Computed values

compound; symmetry; functional; net moment [μB/atom]
MgMn4Si8O22; P-1, triclinic; r²SCAN+U; 0.00
K2AgMgF6; P4/mmm, tetragonal; r²SCAN; 0.00
Ta6PtSn; Pm-3; r²SCAN; 0.09
Na4U3ZrN8; R-3m, rhombohedral; r²SCAN; 0.00
YSc2Au; Cmcm; r²SCAN; 0.37
UVCl6; C2/m, monoclinic; r²SCAN+U+rVV10; 0.00
MoOSeCl7; P-1, triclinic; r²SCAN+U+rVV10; 0.00
Nb2Se3S; P3m1; r²SCAN+rVV10; 0.28
Cr4Al3; I4/mmm, tetragonal; r²SCAN; 0.00
Cs3Sr2UTe6; C2/m; r²SCAN+rVV10; 0.00
WMnNi6; P4/mmm, tetragonal; r²SCAN; 0.00
Rb2FeSnCl6; Immm; r²SCAN+U+rVV10; 0.00
TlNpO3; P4/mbm; r²SCAN; 0.40
Rb2TaBr5Cl; I4mm; r²SCAN+rVV10; 0.00
CrMnB; C2/c; r²SCAN; 0.00
NaMnGeF5; C2/c, monoclinic; r²SCAN+U; 0.00
K3U2PuS6; C2/m, monoclinic; r²SCAN+rVV10; 0.92
Rb4FeSe4; P42/nmc; r²SCAN+rVV10; 0.44
V2Ru5SiB2; P4/mbm, tetragonal; r²SCAN; 0.09
Na3Ce2AcS6; C2/m, monoclinic; r²SCAN+rVV10; 0.00
CaFeF6; P-1; r²SCAN+U; 0.50
Na2CeTiCl8; P2/m, monoclinic; r²SCAN+U+rVV10; 0.17
Ag2AlSnTe4; I-4, tetragonal; r²SCAN+rVV10; 0.03
MnCo2GaN; P4/mmm, tetragonal; r²SCAN; 1.03